First-principles data

Q: What does r²SCAN+rVV10 give for a cubic LaS (100)/tetragonal BaSrTi$_{2}$O$_{6}$ (110) [perovskite (100)] junction (remark: this method failed a lab check: work of separation)?
A: The work of separation is 3.01 J/m².

Q: What does r²SCAN+rVV10 give for monolayer PtSSe stacked on monolayer PdS$_{2}$?
A: The binding energy is 15.85 meV/Å², the spacing is 3.267 Å and the interface dipole is 0.053 eV.

Task: estimate the r²SCAN+rVV10 with HSE06 band edges result for CsCl-type SmRh (110) on a rhombohedral Ga$_{7}$Te$_{10}$ (01$\bar{1}$2) substrate (remark: this method failed a lab check: a barrier's change between two metals on one substrate; 4f levels left out).
Answer: electron barrier 0.76 eV and hole barrier 0.73 eV

Task: estimate the r²SCAN with HSE06 band edges result for Nb$_{3}$In/Si (110) (remark: this method failed its lab check).
Answer: electron barrier 0.45 eV and hole barrier 0.67 eV

Q: What does r²SCAN+rVV10 give for a MAX-phase Ti$_{2}$AlN (0001)/hexagonal SrTa$_{4}$O$_{11}$ (11$\bar{2}$0) junction (remark: this method failed a lab check: work of separation)?
A: The work of separation is 2.56 J/m².

Task: estimate the r²SCAN+rVV10 result for a fcc Pd (111)/monoclinic Ta$_{2}$O$_{5}$ (100) junction.
Answer: shortest distance across 2.11 Å and interface dipole 0.14 eV

Task: estimate the r2SCAN meta-GGA result for an YSi$_{3}$ electrode on amorphous HfO$_{2}$ (remark: a learned potential made the glass).
Answer: work function of the parted electrode 3.215 eV and unrelaxed work of separation 2.071 J/m²

Task: estimate the r²SCAN+rVV10 result for Pnma SrRuO3(100) on P42/mnm SnO2(100) (remark: this method failed a lab check: work of separation).
Answer: work of separation 2.16 J/m²